| compound | symmetry | case | functional | remark | electron band mass [m₀] | experimental value |
|---|---|---|---|---|---|---|
| hawleyite (CdS) | - | - | LDA | - | 0.11 | CdS (phase not stated): electron mass 0.21 m_e (averaged effective mass) |
| Hf1 O4 Zr1 | P2_1/m, No. 11 | (001) biaxial strain, ε = +0.8% | GGA-PBEsol | - | 0.84 | - |
| C4 Si3 Sn1 | P-43m, No. 215 | - | GGA-PBE | - | 0.57 | - |
| InGaAl4P6 | C222 | - | WC | doubtful | 0.34 | - |
| O5 Pb1 S2 | P2_1/c, No. 14 | - | GGA-PBE | - | 1.89 | - |
| tetragonal SrBi2Ta2O9 | - | - | GGA-PBEsol | - | 0.41 | - |
| In1 N4 Sc2 Y1 | R-3m, No. 166 | (10-10) biaxial strain, ε = -1% | GGA-PBEsol | doubtful | 0.37 | - |
| AlGe2TaO6 | Fm-3m | at 2.5 GPa | r2SCAN+rVV10 | - | 0.29 | - |
| Mg1 O3 Ti1 | R-3, No. 148 | keeping the MgSnO3 lattice | revPBE | doubtful | 3.32 | - |
| Ba1 O1 | P4/nmm, No. 129 | - | LDA (VWN) | - | 0.75 | Ba1 O1 (phase not stated): electron mass 0.86 m_e (500 to 700 K, polaron, Hall mobility) |
| Ga2 S1 Se1 | P-6m2, No. 187 | - | LDA | - | 0.14 | - |
| Si2COS | Cc | -0.8% uniaxial strain along [010] | WC | - | 0.61 | - |